First-principles data

Q: What does r2SCAN give for a Zn atom (neighbours O at 1.85, 1.90 and 2.06 Å; nearest metal Ga at 2.97 Å; 6.06 Å from the defect) at an O vacancy (charge +1; the missing O was bonded to 2 In and 1 Ga; nearest metals In at 2.4 Å, In at 2.5 Å, Ga at 3.1 Å, Ga at 3.1 Å and In at 3.5 Å) in amorphous InGaZnO4 of low density (5.24 g/cm³) (remark: not checked against measurements; a learned potential made the glass; the isotropic part lacks core polarization; this form is never the stable one in HSE06)?
A: The isotropic ⁶⁷Zn hyperfine coupling is 80.6 MHz, the principal ⁶⁷Zn hyperfine value (smallest in size) is 71.7 MHz, the principal ⁶⁷Zn hyperfine value (middle in size) is 77.1 MHz and the principal ⁶⁷Zn hyperfine value (largest in size) is 93.1 MHz.